Calculated properties

HNEt2 adsorbed on bare Co(0001), coverage 1.19 × 10¹⁴ cm⁻², molecular state by r2SCAN+rVV10 -> shortest N-Co bond length between adsorbate and surface 2.13 Å, largest change in C–N bond distance upon adsorption 0.033 Å, largest change in C–H bond distance upon adsorption -0.013 Å